## dissociation of adsorbed CH2NH into adsorbed CH2 and NH on Si-terminated hexagonal MoSi2(10-11)
rev-vdW-DF2 results
C-N distance in the transition state (breaking bond): 2.41 Å
magnitude of the transition state's imaginary frequency (rigid slab): 366 cm-1
net Bader charge on the adsorbate in the transition state: -1.74 e
zero-point correction to the forward barrier: -0.14 eV

## the reaction CNH* → NH* + C* on Si-terminated CoSi2(111)
rev-vdW-DF2 results
remark: the surface itself rearranges
C-N distance in the transition state (breaking bond): 2.16 Å
magnitude of the transition state's imaginary frequency (rigid slab): 318 cm-1
net Bader charge on the adsorbate in the transition state: -2.57 e
zero-point correction to the forward barrier: 0.00 eV

## splitting of surface-bound HCN into surface-bound CH and one nitrogen adatom on the nickel/silicon-terminated (010) face of NiSi (b the shortest axis, c the longest)
rev-vdW-DF2 results
C-N distance in the transition state (breaking bond): 1.93 Å
magnitude of the transition state's imaginary frequency (rigid slab): 388 cm-1
net Bader charge on the adsorbate in the transition state: -2.36 e
zero-point correction to the forward barrier: -0.07 eV

## elementary step CCNC* → C2* + CN* on CoAl(110) with mixed Al/Co termination
rev-vdW-DF2 results
C-N distance in the transition state (breaking bond): 1.89 Å
magnitude of the transition state's imaginary frequency (rigid slab): 331 cm-1
net Bader charge on the adsorbate in the transition state: -2.24 e
zero-point correction to the forward barrier: -0.02 eV

## CH2NH2* → CH2* + NH2* on Cu(111)
rev-vdW-DF2 results
C-N distance in the transition state (breaking bond): 2.12 Å
magnitude of the transition state's imaginary frequency (rigid slab): 386 cm-1
net Bader charge on the adsorbate in the transition state: -0.50 e
zero-point correction to the forward barrier: -0.13 eV